DFT results

We ran r²SCAN on a Br-on-O substitution in ZnInGaO4 (space group #160) (substitutional site 3a, first coordination shell 1 × Ga and 3 × Zn, average site-to-neighbour distance 1.98 Å) and found that its Q_Bader(Br), q = +1 is -0.54 e.

We ran r2SCAN+rVV10 on the reaction [C6H6N]* + MoO2Cl2 → Cl* + [C6H6N]MoO2Cl at a full inhibitor layer of aniline (bound by aniline + OH* → C6H6N* + H2O; 3.4 per nm²), less one molecule per cell, on amorphous SiO2 with 4.1 OH per 100 Å² of surface (supercell area of 1.45 nm²) (remark: one patch of a glass that a learned potential made; the slab has a lower form) and found that its Bader charge of the reacting Si atom at the transition state is 3.27 e, its Bader charge of the reacting N atom at the transition state is -1.21 e, its Bader charge of the reacting Mo atom at the transition state is 2.47 e and its Bader charge of the reacting Cl atom at the transition state is -0.77 e.

We ran HSE06 on r2SCAN+rVV10 geometries on a free-standing (011) film of 8 cation layers cut from polar orthorhombic (Pca21) HfO2 (polar axis c, with 2 × (F⁻ added on the positive face and O replaced by F on the negative face) per 37 Å² cell) (remark: not checked against measurements) and found that its parent bulk phase energy with the monoclinic (P21/c) bulk set to zero is 72.4 meV per cation.

When the reaction GeCl4 → GeCl3* + Cl* (opening one of the surface's Si-Si bonds) on Si(100)-2×1:Cl, with a single Cl on every dimer atom (1.18 nm² surface unit cell, gas-phase pressure of 10 Pa) is calculated with transition-state theory on optB88-vdW//r2SCAN+rVV10 (remark: r2SCAN+rVV10 missed its lab check on sticking probabilities; a higher saddle may lie on the way; its electronic state is in doubt; the product can fall back, so it assumes a further step that takes 1 s; the saddle covers only part of the step), the log10 of the net turnover frequency in s⁻¹ at 150 °C, neglecting competing reactions is -25.3, the log10 of the net turnover frequency in s⁻¹ at 250 °C, neglecting competing reactions is -22.9, the log10 of the net turnover frequency in s⁻¹ at 350 °C, neglecting competing reactions is -21.3 and the log10 of the net turnover frequency in s⁻¹ at 450 °C, neglecting competing reactions is -20.0.

We ran r²SCAN on an isolated [100] wire in vacuum, 1.01 nm in diameter, of Mo (space group #229) (16-atom repeat unit, axial transport at 300 K) (remark: not checked against measurements) and found that its ballistic quantum conductance at ΔEF = -0.2 eV is 10.2 G₀, its ballistic quantum conductance at ΔEF = -0.1 eV is 14.4 G₀, its ballistic quantum conductance at ΔEF = +0.1 eV is 14.0 G₀ and its ballistic quantum conductance at ΔEF = +0.2 eV is 16.6 G₀.